Computed values

Crystal & Case & Functional & Remark & Result \\
\hline
non-crystalline In–Ga–Zn oxide with [In]:[Ga]:[Zn] = 2:3:1 & In atom (neighbours O at 2.01, 2.02, 2.11 and 2.16 Å; nearest metal Ga at 3.34 Å; 4.11 Å from the defect) at an O vacancy (charge +1; the missing O was bonded to 1 In and 2 Ga; nearest metals Ga at 1.7 Å, In at 2.1 Å, Ga at 2.3 Å, Ga at 3.2 Å and Ga at 3.7 Å) & HSE06 on r2SCAN geometries & a learned potential made the glass; this form is never the stable one in HSE06 & integrated s spin density within the atom's PAW sphere 0.002 electrons; p-electron spin moment of the atom within its PAW sphere 0.001 electrons; on-site d spin population (PAW sphere) 0.000 electrons \\
low-density a-InGaZnO4 (ρ = 4.75 g/cm³) & O atom (neighbours Ga at 1.80 Å (which has 4 O), In at 2.16 Å (5 O), In at 2.25 Å (4 O); 3.26 Å from the defect) at an O vacancy (charge +1; the missing O was bonded to 1 In and 2 Zn; nearest metals In at 1.9 Å, Zn at 2.4 Å, Zn at 2.7 Å, Ga at 3.2 Å and Ga at 3.4 Å) & LAK on r2SCAN geometries & a learned potential made the glass; this form is never the stable one in HSE06 & integrated s spin density within the atom's PAW sphere 0.007 electrons; p-electron spin moment of the atom within its PAW sphere 0.055 electrons \\